Computed values

When an O atom (bonded to 1 In and 2 Ga at 1.84 to 2.21 Å) in glassy InGaZnO$_4$ (defect-free, quenched sample 8) is calculated with DFT (r2SCAN) (remark: such values missed their lab check; a learned potential made the glass), the quadrupole coupling C_Q of ¹⁷O is 6.25 MHz and the field-gradient asymmetry η is 0.12.